{"compound": "rock-salt SnTe", "space_group": "Fm-3m, #225", "system": "-0.8% uniaxial strain along [001]", "method": "r2SCAN", "energy relative to the unstrained cell [meV/atom]": 0.863, "uniaxial stress, positive in tension [GPa]": -1.063}
{"compound": "Sr2AuZn", "space_group": "P21/m, #11", "system": "-1.5% biaxial strain in the (001) plane", "method": "PET-MAD-S 1.6 (machine-learned potential)", "energy relative to the unstrained cell [meV/atom]": 2.100, "mean in-plane stress, positive in tension [GPa]": -0.625}
{"compound": "ThZrTiO6", "space_group": "Cm, #8", "system": "+0.8% uniaxial strain along [100]", "method": "r2SCAN+rVV10", "energy relative to the unstrained cell [meV/atom]": 0.441, "uniaxial stress, positive in tension [GPa]": 1.277}
{"compound": "Zr5BSn3", "space_group": "P63/mcm, #193", "system": "+0.5% uniaxial strain along [1-100]", "method": "PET-OMat-S (machine-learned potential)", "energy relative to the unstrained cell [meV/atom]": 0.281, "uniaxial stress, positive in tension [GPa]": 0.900}
{"compound": "ordered Ba0.5Sr0.5TiO3", "space_group": "P4mm, #99", "system": "-0.8% biaxial strain in the (001) plane", "method": "PET-MAD-S 1.6 (machine-learned potential)", "energy relative to the unstrained cell [meV/atom]": 1.564, "mean in-plane stress, positive in tension [GPa]": -2.527}
{"compound": "In5GaAlN7", "space_group": "R3m", "system": "-1.5% uniaxial strain along [0001], other dimensions held", "method": "GFN1-xTB (tight binding)", "energy relative to the unstrained cell [meV/atom]": 1.682, "uniaxial stress, positive in tension [GPa]": -2.775}
{"compound": "tetragonal TiIr", "system": "-0.8% uniaxial strain along [001]", "method": "vdW-DF-cx", "remark": "doubtful", "energy relative to the unstrained cell [meV/atom]": 0.900}
{"compound": "La3Pd2Ge4", "space_group": "C2/m, #12", "system": "+1% uniaxial strain along [010], other dimensions held", "method": "MACE-MPA-0 (machine-learned potential)", "energy relative to the unstrained cell [meV/atom]": 0.906, "uniaxial stress, positive in tension [GPa]": 1.223}
{"compound": "UAl2", "space_group": "Fd-3m, #227", "system": "+2% uniaxial strain along [001]", "method": "CHGNet 0.3.0 (machine-learned potential)", "energy relative to the unstrained cell [meV/atom]": 0.594, "uniaxial stress, positive in tension [GPa]": 0.554}
{"compound": "KLaSn2O6", "space_group": "P4/mmm, #123", "system": "-1.2% uniaxial strain along [100]", "method": "PBEsol", "energy relative to the unstrained cell [meV/atom]": 1.699, "uniaxial stress, positive in tension [GPa]": -3.226}
{"compound": "Fe3Si", "space_group": "Fm-3m, #225", "system": "+2.4% uniaxial strain along [001], other dimensions held", "method": "HSE06", "remark": "doubtful", "energy relative to the unstrained cell [meV/atom]": -6.248, "uniaxial stress, positive in tension [GPa]": -0.242}
{"compound": "In2Al2Ga2Te5Se", "space_group": "Cm, #8", "system": "+3% uniaxial strain along [010]", "method": "r2SCAN+D3(BJ)", "energy relative to the unstrained cell [meV/atom]": 5.093, "uniaxial stress, positive in tension [GPa]": 1.690}
{"compound": "Mn2Ir5Rh5", "space_group": "Pmmm, #47", "system": "+3% shear strain between [010] and [100]", "method": "MACE-MPA-0 (machine-learned potential)", "energy relative to the unstrained cell [meV/atom]": 7.531, "shear stress [GPa]": 5.693}
{"compound": "RhSn2", "space_group": "Cmce, #64", "system": "+2% uniaxial strain along [100]", "method": "HSE06", "energy relative to the unstrained cell [meV/atom]": 3.803, "uniaxial stress, positive in tension [GPa]": 3.067}
{"compound": "Ag3AsS4", "space_group": "Pmn21", "system": "+2% biaxial strain in the (100) plane", "method": "PET-OMat-S (machine-learned potential)", "energy relative to the unstrained cell [meV/atom]": 4.080, "mean in-plane stress, positive in tension [GPa]": 1.397}
{"compound": "ordered Be2ZnSe2.5Te0.5", "space_group": "P3m1, #156", "system": "-0.5% biaxial strain in the (0001) plane", "method": "PET-OMAD-S (machine-learned potential)", "energy relative to the unstrained cell [meV/atom]": 0.460, "mean in-plane stress, positive in tension [GPa]": -0.757}